Computed values

Calculations on the initial uptake of dichlorobis(cyclopentadienyl)hafnium with no inhibitor on a-Si3N4 (4.3 NH2/nm², 4.3 NH/nm²) vs. a-SiO2 (4.1 OH/nm²) (precursor at 10 Pa) with transition-state theory on rev-vdW-DF2//r²SCAN+rVV10 (no better than guessing on published processes) (remark: this method missed its lab check on sticking probabilities; first steps on ideal surfaces, not a film's selectivity; one patch of a glass that a learned potential made; the reference surface relaxed to a lower form; the slab has a lower form; this approach missed its lab check on selectivity; uptake on SiO2 may be too low) yield a decadic logarithm of the uptake rate ratio r(Si3N4)/r(SiO2) at 150 °C of -4.2, a decadic logarithm of the uptake rate ratio r(Si3N4)/r(SiO2) at 250 °C of -2.8 and a decadic logarithm of the uptake rate ratio r(Si3N4)/r(SiO2) at 350 °C of -2.1.